First-principles data

Calculations on RbCdBiI6 (P312) (at 6 GPa) with r2SCAN (remark: without LO-TO splitting) yield a highest zone-center phonon frequency of 159 cm⁻¹.
Calculations on zinc-blende BeSe (F-43m) (+2.4% biaxial strain in the (111) plane) with LAK yield a volume of 18.3 Å³ per atom.
With r2SCAN, we obtain for CdSe2Te6Zn7 (Pmm2, orthorhombic) (under biaxial strain of +0.8% in the (010) plane) a longest distance from Cd to its first shell of neighbours of 2.791 Å and a strain normal to the (010) plane of -0.564 %.
Calculations on InAlO2 (P63/mmc) with vdW-DF2 yield a volume of 13.1 Å³ per atom.